Simulation summary

O incorporated on the N sublattice (site 3 of 3) in Ti5NbC3N3 (space group P3m1) (1 in 12) was studied in HISS, where its density of states within about 0.4 eV of the Fermi level equals 0.255 states/eV per atom. Within rev-vdW-DF2, HfZrTiSnS8 (space group P2/m) is found to have a density of states within about 0.4 eV of the Fermi level of 0.126 states/eV per atom and an energy of mixing from HfZrSn2S8 and HfZrTi2S8 in the P2/m structure of 7.202 meV/atom. Within r2SCAN+rVV10, Fe incorporated on the vanadium sublattice in V3Te (space group Pm-3n) (1 in 24) is found to have a density of states within about 0.4 eV of the Fermi level of 0.650 states/eV per atom, a spin polarisation near the Fermi level of 3.74 %, a net spin moment of the cell of 2.334 μB and a largest spin moment on one atom of 2.508 μB. Ge incorporated on the Al sublattice (5-fold site) in LaAl3Si (space group I4mm) (1 in 15) was studied in vdW-DF-cx, where its density of states within about 0.4 eV of the Fermi level equals 0.459 states/eV per atom. CdAs4 (space group P21/c) was studied in DFT (PBEsol), where its density of states within about 0.4 eV of the Fermi level equals 0.124 states/eV per atom. CaPd4Ge2 (space group P42/mnm) was studied in DFT (PBEsol), where its density of states within about 0.4 eV of the Fermi level equals 0.452 states/eV per atom, its shear modulus (Hill average) equals 42.02 GPa, its Young's modulus (Hill average) equals 114.4 GPa, its elastic constant C11 equals 167.1 GPa, its elastic constant C12 equals 114.8 GPa and its elastic constant C13 equals 122.2 GPa. Within r2SCAN+D3(BJ)-ATM, a neutral Ti vacancy (6-fold site) in Ti3Si2 (space group P4/mbm) (30-atom cell) is found to have a density of states within about 0.4 eV of the Fermi level of 0.754 states/eV per atom. Within mBEEF, neutral antisite Ge on the Ga sublattice (4-fold site) in Sr2Zn4Ga3Ge (space group C222) (30-atom cell) is found to have a density of states within about 0.4 eV of the Fermi level of 0.329 states/eV per atom. A neutral interstitial H atom in Sr4Zn3Si (space group Pmm2) (32-atom cell) was studied in HSE06 hybrid DFT, where its density of states within about 0.4 eV of the Fermi level equals 0.541 states/eV per atom. Bi incorporated on the P sublattice (4-fold site) in ThCo2P2 (space group P4/nmm) (1 in 12) was studied in r2SCAN+rVV10, where its density of states within about 0.4 eV of the Fermi level equals 0.369 states/eV per atom, its spin polarisation near the Fermi level equals 4.85 %, its net spin moment of the cell equals 4.234 μB and its largest spin moment on one atom equals 1.002 μB. Within BEEF-vdW, Bi incorporated on the Hf sublattice in HfNb4MoN6 (space group R3) (1 in 4) is found to have a density of states within about 0.4 eV of the Fermi level of 0.229 states/eV per atom. Within r2SCAN meta-GGA, Sb substituting for Si (site 1 of 2) in Ba2NiSi3 (space group P-62m) (1 in 18) is found to have a density of states within about 0.4 eV of the Fermi level of 0.343 states/eV per atom. HfZr2TiN4 (space group C2/m) was studied in optPBE-vdW, where its density of states within about 0.4 eV of the Fermi level equals 0.386 states/eV per atom. Within HSE06 hybrid DFT, Sn incorporated on the vanadium sublattice in vanadium ditelluride (space group P-3m1) (1 in 9) is found to have a density of states within about 0.4 eV of the Fermi level of 0.357 states/eV per atom, a spin polarisation near the Fermi level of 17.35 %, a net spin moment of the cell of 11.24 μB and a largest spin moment on one atom of 2.022 μB. Within rev-vdW-DF2, neutral antisite Mg on the Al sublattice in MgInAl (space group I4mm) (27-atom cell) is found to have a density of states within about 0.4 eV of the Fermi level of 0.440 states/eV per atom. Within r2SCAN+rVV10, In2Ga2N3As (space group R3m) is found to have a density of states within about 0.4 eV of the Fermi level of 0.065 states/eV per atom.